DFT results

crystal  system  theory  remark  result
the reaction BN* → B* + N* on Rh(111)  -  rev-vdW-DF2  -  transition-state B–N bond length for the bond being broken 2.08 Å; imaginary frequency of the transition state (magnitude, rigid slab) 344 cm^-1; net QTAIM charge on the adsorbate in the transition state -0.24 e; zero-point energy contribution to the forward activation barrier -0.04 eV
BN(CH$_{3}$)$_{2}$* → N(CH$_{3}$)$_{2}$* + B* on W(110)  -  rev-vdW-DF2  -  transition-state B–N bond length for the bond being broken 2.34 Å; imaginary frequency of the transition state (magnitude, rigid slab) 245 cm^-1; net QTAIM charge on the adsorbate in the transition state -0.91 e; zero-point energy contribution to the forward activation barrier -0.07 eV
BN* dissociation to B* and N* on the Co/Si-terminated CoSi(100) surface  -  rev-vdW-DF2  the saddle has no imaginary mode on a rigid slab  transition-state B–N bond length for the bond being broken 2.30 Å; net QTAIM charge on the adsorbate in the transition state -2.01 e; zero-point energy contribution to the forward activation barrier -0.04 eV
the reaction BN* → B* + N* on Si-terminated IrSi(011) (axes b < a < c)  -  rev-vdW-DF2  -  transition-state B–N bond length for the bond being broken 2.12 Å; imaginary frequency of the transition state (magnitude, rigid slab) 210 cm^-1; net QTAIM charge on the adsorbate in the transition state -1.49 e; zero-point energy contribution to the forward activation barrier -0.07 eV
the reaction BHN(C(CH3)(NCH3))(CH3)* → Me-amd* + BH* on Ni(111)  Me-amd: N,N'-dimethylacetamidinate  rev-vdW-DF2  -  transition-state B–N bond length for the bond being broken 2.20 Å; imaginary frequency of the transition state (magnitude, rigid slab) 145 cm^-1; net QTAIM charge on the adsorbate in the transition state -0.23 e; zero-point energy contribution to the forward activation barrier -0.06 eV
BN(a) → B(a) + N(a) dissociation step on the Si-terminated NiSi$_{2}$(111) facet  -  rev-vdW-DF2  the surface itself rearranges  transition-state B–N bond length for the bond being broken 2.28 Å; imaginary frequency of the transition state (magnitude, rigid slab) 208 cm^-1; net QTAIM charge on the adsorbate in the transition state -2.70 e; zero-point energy contribution to the forward activation barrier -0.04 eV
NBN* → BN* + N* on Ir(211)  -  rev-vdW-DF2  the barrier may be too low, as DFT didn't follow the whole path  transition-state B–N bond length for the bond being broken 2.09 Å; imaginary frequency of the transition state (magnitude, rigid slab) 209 cm^-1; net QTAIM charge on the adsorbate in the transition state -0.96 e; zero-point energy contribution to the forward activation barrier -0.03 eV